Calculated properties

optB88-vdW//rev-vdW-DF2 gives the reaction CH3CH2C(O)CCCHCHCH* + O* → CH3CH2C(O)CCCHCHC* + OH* on Mo(321) (remark: the same calculation in rev-vdW-DF2 missed its lab check) an activation energy relative to the separately adsorbed reactants of 1.43 eV. RPBE//rev-vdW-DF2 gives the reaction Ru(PhEt)(chd)* + O* → Ru(PhEt)* + cyclo[CH(O)CH2CH2CHCHCH]* on Ru(10-15) (PhEt: ethylbenzene, chd: 1,3-cyclohexadiene) (remark: a bond is so stretched that an adsorbate may be little more than its pieces; the barrier may be far too high, as the path may not begin at the reactant's lowest pose; the path may not begin at the reactant's pose; DFT didn't follow the whole path) an activation energy relative to the separately adsorbed reactants of 3.44 eV.